First-principles data

Compound  Symmetry  Theory  Result
KCuCdS2  I-4m2  DFT-r2SCAN  mean atomic volume 22.3 Å³ per atom
tetragonal K2Na2OCl2  I4/mmm, tetragonal  DFT-r2SCAN  mean atomic volume 23.3 Å³ per atom
monoclinic Ca2ScNbO6  P21/c, monoclinic  DFT-r2SCAN  negative of the energy of reaction with solid silicon 1.30 eV per Si atom; first-step mass gain due to Si uptake 16.5 %
tetragonal VNi3P  P4/nmm, tetragonal  r2SCAN+rVV10  formation enthalpy -0.45 eV/atom